{"compound": "AlGaLiSbO6", "space_group": "Pna2_1, orthorhombic", "method": "r²SCAN+rVV10, averaged at 300 K", "mean hole mass [mₑ]": 7.79}
{"compound": "GaAsO4", "space_group": "Imma, orthorhombic", "method": "r²SCAN+rVV10, averaged at 300 K", "mean hole mass [mₑ]": 2.46}